Simulation summary

When dissolved Ag in IrSi (Pnma) (rich limits set by the pure elements or spontaneous vacancies, ignoring other compounds) is calculated with r2SCAN meta-GGA (remark: not checked against measurements), the activation energy for interstitial diffusion at equilibrium under Ir-rich conditions, referenced to the most stable site is 2.95 eV and the activation energy for interstitial diffusion at equilibrium under Si-rich conditions, referenced to the most stable site is 4.42 eV.
We ran DD-PBE0 on r2SCAN geometries on Ir_i in amorphous Si₄O₅N₂ (charge state q = 0, arithmetic mean over cells) (remark: not checked against measurements; a learned potential made the glass) and found that its energy barrier to migrate 10 Å from the most stable site is 3.93 eV.
We ran rev-vdW-DF2//r2SCAN+rVV10 on the reaction O-Mg(C5H5)* + O3 → O-Mg(C5H5O3)* (oxidant's insertion; following O-H* + MgCp2 → O-Mg(C5H5)* + CpH; the grafted Mg is bonded to one O and two OH of the surface) on hydroxylated MgO(111) bearing 13.1 bridging OH groups per nm² (in-plane supercell area 0.91 nm²) (remark: not checked against measurements; an electron probably moves on adsorption; its electronic state is in doubt; the surface has already gained unpaired spins) and found that its adsorption energy before reaction (negative if bound) is -0.72 eV.
When the band of the antisymmetric Ru-C stretch of CH bonded to two C and Ru (mixed with the skeletal bend at CH bonded to two C and Ru; one mode per cell) at the reacting site before the step O-Ru(C5H5)* + H2O → O-Ru(OH)* + CpH (earlier: RuCp2 binds at O-H and loses Cp as CpH) on alpha-cristobalite SiO₂ (101) surface carrying 4.9 × 10¹⁴ single silanols/cm² (1.6 nm² per periodic cell) is calculated with DFT (PBEsol) (remark: not checked against measurements), the per-cell infrared absorption intensity for light polarized normal to the surface is 0.9 km/mol.
When an extra C atom in amorphous Ta2N (in one cell, at the most stable site, with nearby atoms Ta 2.15, Ta 2.16, Ta 2.18, Ta 2.22, Ta 2.25, Ta 2.30 Å away) is calculated with r2SCAN meta-GGA (remark: a most stable site has a host atom moved to another place, and a lower one may have been missed; a learned potential made the glass), the lowest of the three C vibrational frequencies with host atoms fixed is 515 cm^-1, the ν2 of C (fixed host, ν1 ≤ ν2 ≤ ν3) is 648 cm^-1 and the vibrational frequency ν_max of C (highest of 3 modes, fixed host) is 697 cm^-1.
We ran r2SCAN ΔSCF on r2SCAN+rVV10 geometries on a C atom (in C3H9Si; bonded to 3 H and Si; one of 3 alike) of the adsorbed product of the step SiMe3(NMe2) → SiMe3* + NMe2* on bare anatase TiO2(101) (coverage 0.86 per nm²) (remark: not checked against measurements; the product may have lower forms) and found that its C 1s core-level shift relative to C bonded to 3 H and one Si in gas-phase SiMe3(NMe2) is -0.11 eV.
When HN(CH3)2 adsorbed on Al-terminated NiAl(100) is calculated with detailed balance with unit sticking on RPBE//rev-vdW-DF2 (remark: the same calculation in rev-vdW-DF2 missed its lab check on binding energies), the log10 of the desorption rate constant in s⁻¹ at 200 °C is 10.4, the log10 of the desorption rate constant in s⁻¹ at 300 °C is 11.5 and the log10 of the desorption rate constant in s⁻¹ at 400 °C is 12.3.
When the reaction Cl* + H* → HCl(g) (recombinative desorption) at two top atoms that face each other across a trough (Si-Cl and Si-H) on otherwise H-covered Si(110) (1.25 nm² cell) is calculated with transition-state theory on r2SCAN+rVV10 (remark: this method missed its lab check on barriers; the products lie above the transition state), the log10 of the rate coefficient for crossing the barrier, in s⁻¹, at 400 °C is -7.5, the log10 of the rate coefficient for crossing the barrier, in s⁻¹, at 600 °C is -2.5, the log10 of the rate coefficient for crossing the barrier, in s⁻¹, at 800 °C is 0.6 and the log10 of the rate coefficient for crossing the barrier, in s⁻¹, at 1000 °C is 2.8.